Computed values

Sc₅Bi₄Se (#139) by vdW-DF2 (remark: doubtful: it includes the strain energy of another functional's geometry) -> ΔEf -0.75 eV/atom
Sc₄RhNi₂(0001) (#166), thickness t = 21.6 Å by r²SCAN -> surface energy 1.04 J m-2